Calculated properties

Crystal	Space group	Case	Method	Remark	Core-level Zn 2p binding-energy shift (relative to the perfect crystal) [eV]
InGaZnO4	P2/m	vacancy of Zn, Ga and Zn ordered in rows, charge -2, atom: Zn with 5 O at 1.96 to 2.12 Å, 3.1 Å from the defect	HSE06 ΔSCF on r2SCAN geometries	such values missed their lab check, which had only other elements	-0.88